Task: estimate the PET-OMat-S (machine-learned potential) result for Sn3GeSi6 (space group #160).
Answer: formation enthalpy 0.15 eV/atom

Task: estimate the r2SCAN result for InAl5N4P2 (space group #156).
Answer: formation enthalpy -0.91 eV/atom